First-principles data

DFT-r2SCAN run on Fe3Al [Pm-3n] finished: net magnetic moment μ = 1.82 μB per atom [measured: Fe3Al (Fm-3m): saturation moment per atom = 1.3 μB]
DFT-r2SCAN run on LiZr6TiB16 [P6/mmm, No. 191] finished: E_f = -0.92 eV atom⁻¹
PBEsol+DMFT at 600 K with a fixed double counting run on NiPd2Au [P4/mmm, No. 123], double counting: fixed, kelvin: 600 finished: magnetic-ion contribution to the states at the poorer edge of the DMFT gap (0 if there is no gap or a wide band sets it) = 0.00 %
DFT-r2SCAN run on Ti6S [Cmcm, No. 63] finished: volumetric mass density = 4.60 g cm⁻³, energy above the lowest-energy combination of other phases = 62 meV per atom, crystal binding energy relative to isolated atoms = 4.90 eV atom⁻¹, D(E_F) = 0.99 per eV per atom
DFT-r2SCAN run on VMn [Pm-3m], no spin finished: E_f = -0.14 eV atom⁻¹
DFT-r2SCAN run on Nb3CrMn2AlSi2 [Amm2, No. 38], (011) slab finished: surface energy = 2.27 J/m^2
r2SCAN+U+rVV10 run on Bi2Co2O5 [Iba2, No. 45] finished: maximum magnetic moment on an individual atom = 2.44 Bohr magnetons, net magnetization = 0.00 T, energy of the lowest non-ferromagnetic order relative to the ferromagnetic state = -50 meV per magnetic atom
DFT-r2SCAN run on Ga2WN4 [R-3, No. 148] finished: E_f = -0.48 eV atom⁻¹
DFT-r2SCAN run on Cs3Mn2Se4 [C2/c, No. 15] finished: maximum magnetic moment on an individual atom = 4.00 Bohr magnetons, net magnetization = 0.00 T, Fermi-level spin polarization magnitude = 0.00 %, energy of the lowest non-ferromagnetic order relative to the ferromagnetic state = -45 meV per magnetic atom
r2SCAN+rVV10 run on VSnAs2 [Cm, No. 8] finished: volumetric mass density = 6.13 g cm⁻³, energy above the lowest-energy combination of other phases = 199 meV per atom, crystal binding energy relative to isolated atoms = 3.81 eV atom⁻¹, D(E_F) = 0.18 per eV per atom
DFT-r2SCAN run on Cr7N [P-1, No. 2] finished: theoretical band gap = 0.00 eV
DFT-r2SCAN run on Ca4HfAs4 [Pnma] finished: net magnetic moment μ = 0.00 μB per atom
G0W0@HSE06 with spin-orbit coupling run on AgSbTe [Pnma, No. 62], start: HSE06 finished: G0W0 class margin = 0.05 eV, signed inversion gap at the G0W0 level (negative when bands are inverted) = -0.05 eV
DFT-r2SCAN run on stishovite (SiO2) [P4_2/mnm, No. 136], (110) slab finished: surface energy = 1.43 J/m^2 [measured: SiO2 (amorphous): mean surface energy = 0.259 J/m² (296 K, surface in air, HF solution calorimetry)]
DFT-r2SCAN run on VCrGaN [Pnma] finished: K_0 = 157 GPa
r2SCAN+rVV10 run on AgHf2Se4 [P2/m, No. 10] finished: E_f = -1.29 eV atom⁻¹
r2SCAN+rVV10 run on La2SnO4 [P2_1/c, No. 14] finished: volumetric mass density = 6.20 g cm⁻³, energy above the lowest-energy combination of other phases = 23 meV per atom, crystal binding energy relative to isolated atoms = 6.44 eV atom⁻¹
DFT-r2SCAN run on Sc6Fe16Si7 [I4/mmm, No. 139] finished: maximum magnetic moment on an individual atom = 2.54 Bohr magnetons, net magnetization = 0.00 T, Fermi-level spin polarization magnitude = 0.00 %, energy of the lowest non-ferromagnetic order relative to the ferromagnetic state = -7 meV per magnetic atom
HSE06 with spin-orbit coupling run on TlBiTe2 [R-3m] finished: HSE06 band gap including spin–orbit coupling = 0.05 eV, E_inv (HSE06, negative for inverted bands) = -0.26 eV
r2SCAN+rVV10 run on InSn3Sb [R-3m, No. 166], (01-15) slab finished: surface energy = 0.69 J/m^2
r2SCAN+rVV10 run on Cd2BeTe3 [P4_2/mnm, No. 136] finished: theoretical lowest direct bandgap = 1.94 eV
r2SCAN+rVV10 run on HgReCl6 [P-31c, No. 163] finished: energy lowering from the most stable collinear to a spiral spin structure = 4.1 meV per magnetic atom, spin-spiral rotation angle per unit length = 369 ° per nm, modulation period of the spiral spin structure = 10 angstrom, canting angle from collinear alignment of the spin spiral's closest spins that rotate relative to each other = 60 degrees
DFT-r2SCAN run on Fe3Ge2 [R-3m, No. 166] finished: maximum magnetic moment on an individual atom = 2.46 Bohr magnetons, net magnetization = 0.00 T, Fermi-level spin polarization magnitude = 0.00 %, energy of the lowest non-ferromagnetic order relative to the ferromagnetic state = -7 meV per magnetic atom [measured: Fe1.5Ge (alloy, Ni2In type, P63/mmc): saturation moment per atom = 0.84 μB]
DFT-r2SCAN run on CoAlB3O7(OH) [P-43m, No. 215] finished: E_f = -2.31 eV atom⁻¹